{"formula": "V5Si3", "sg": "I4/mcm", "case": "interstitial N", "xc": "PBEsol", "binding energy of one added N atom [eV]": 0.50, "volume that one added N atom takes up [Å³]": 4.6, "change of the cell's net moment with one N atom added [μB]": 0.00}
{"formula": "ordered In0.5Ga0.5BO3", "sg": "No. 148", "xc": "r2SCAN", "net moment [μB per atom]": 0.00}
{"formula": "Co1 Pd2 Pt2", "sg": "No. 139", "xc": "r2SCAN", "shear modulus [GPa]": 82, "Young's modulus [GPa]": 219}
{"formula": "Ga2 N3 Ti5", "sg": "No. 166", "case": "interstitial Br", "xc": "r2SCAN", "remark": "with one Ga atom pushed out of its site, with the framework broken", "binding energy of one added Br atom [eV]": -3.58}
{"formula": "MgSnN2", "sg": "Pna21", "case": "(210) surface", "xc": "r2SCAN", "remark": "may be polar", "surface energy [J/m²]": 1.88}
{"formula": "CrVO4-III(112) surface", "xc": "the study of adsorption in HSE06 (starting from r2SCAN's structures)", "adsorption energy of H by HSE06 [eV]": -1.07}
{"formula": "Al2 Fe1 Zr6", "sg": "No. 189", "xc": "r2SCAN", "largest atomic moment [μB]": 1.46, "magnetisation [T]": 0.00, "size of the spin polarisation at Fermi level [%]": 0.00, "lead of parallel spins over the best other order [meV per magnetic atom]": -17}
{"formula": "ScSbO4", "sg": "Pbcn", "xc": "r2SCAN+rVV10", "calculated band gap [eV]": 3.85}
{"formula": "C48 Mg31 Nb1", "sg": "No. 8", "xc": "r2SCAN", "shear modulus [GPa]": 69, "Young's modulus [GPa]": 174}
{"formula": "Co8 Ga1", "sg": "No. 139", "case": "dilute Rh dopant", "xc": "r2SCAN", "heat of solution of Rh [eV]": -0.08, "heat of solution of Rh at saturation [eV]": 1.00, "change of volume by one atom of Rh [Å³]": 1.5}
{"formula": "Cl1 S1 V1", "sg": "No. 59", "xc": "r2SCAN+D4", "density [g/cm³]": 3.24, "energy above competing phases [meV/atom]": 61}
{"formula": "In1 Nb6 Ta1", "sg": "No. 166", "xc": "r2SCAN", "remark": "68% if the elements aren't told apart", "share of the equilibrium shape on its main form of face [%]": 36.7}
{"formula": "Ba15 Fe1 P48", "sg": "No. 1", "xc": "HSE06", "calculated band gap [eV]": 1.59}
{"formula": "ordered HgSn0.5Si0.5As2", "sg": "No. 82", "xc": "r2SCAN+rVV10", "volume [Å³ per atom]": 25.9}
{"formula": "LaIr5", "sg": "P6/mmm", "xc": "r2SCAN", "shear modulus [GPa]": 86, "Young's modulus [GPa]": 231}
{"formula": "Al1 Fe1 Ho1", "sg": "No. 38", "xc": "r2SCAN", "density [g/cm³]": 7.58, "energy above competing phases [meV/atom]": 29, "states at Fermi level [per eV per atom]": 0.58}